Calculated properties

C18H4F4N4S4 (P-1), at 2 GPa
functional: r²SCAN+SOC
calculated band gap: 1.20 eV

monoclinic Na3Mn2BiO6 (C2)
functional: PBEsol+DMFT
calculated band gap: 1.83 eV

argyrodite Li6PO5Cl
functional: DFT (LDA)
calculated band gap: 5.56 eV

Co2Cu2GaSb (P-6m2)
functional: DFT-PBEsol
calculated band gap: 0.00 eV

trigonal W2CrSe4Te2 (P3m1), under 4 GPa
functional: PBEsol+DMFT
calculated band gap: 0.47 eV

orthorhombic La3Ni2Sn7 (Cmmm)
functional: optPBE-vdW
calculated band gap: 0.00 eV

ZrTeSe4 (C2/m), -3% biaxial strain in the (100) plane
functional: evGW0@r²SCAN
calculated band gap: 0.87 eV

Mg2Zn5STe6 (Cm)
functional: DFT-HSE06
calculated band gap: 2.07 eV

orthorhombic V4Mn3Ru (Pmmm)
functional: DFT-r2SCAN
calculated band gap: 0.00 eV

tetragonal ordered Hf0.5Zr0.5O2 (I4_1/a), under biaxial strain of +1% in the (001) plane
functional: HSE06@PBE
calculated band gap: 6.10 eV

MgIn5O8 (F-43m)
functional: DFT-HSE06
calculated band gap: 0.00 eV

Al2Se3 (Pna21), +0.8% uniaxial strain along [100]
functional: TPSSh
calculated band gap: 1.83 eV
experiment: unstrained Al2Se3 (wurtzite, P63mc): band gap = 3.1 eV (298 K)

rhombohedral VSb3S8 (R-3m)
functional: vdW-DF
calculated band gap: 0.00 eV

tetragonal NaCu2VSe4 (P-42m)
functional: DFT-HSE06
calculated band gap: 1.68 eV

rhombohedral BaB2O4 (R3c)
functional: DFT-HSE06
calculated band gap: 6.61 eV
experiment: band gap = 6.2 eV (direct)

cubic Ag2HfSeO6 (Fm-3m)
functional: r²SCANh
calculated band gap: 2.92 eV

monoclinic Cd2Ta3O8 (C2/m)
functional: DFT-HSE06
calculated band gap: 0.00 eV

wurtz-stannite Cu2ZnGeSe4
functional: DFT-HSE06
calculated band gap: 0.98 eV
experiment: Cu2ZnGeSe4 (phase not stated): band gap = 1.63 eV (direct)

monoclinic ordered Hf0.25Ti0.75O2 (Cm), under biaxial strain of +1% in the (100) plane
functional: DFT-r2SCAN
calculated band gap: 2.61 eV

orthorhombic U2TlSe6 (Immm), under biaxial strain of +3.6% in the (001) plane
functional: DFT-HSE06
calculated band gap: 0.00 eV

Al3BAs3Sb (Amm2)
functional: r²SCANh
calculated band gap: 1.49 eV

HfSnPtTe6 (P3m1), at 4.5 GPa
functional: DFT (LDA)
calculated band gap: 0.00 eV

RbPbRhF6 (F-43m)
functional: WC
calculated band gap: 1.66 eV

trigonal PbP (P-3m1)
functional: HSE06+D3(BJ)
calculated band gap: 0.00 eV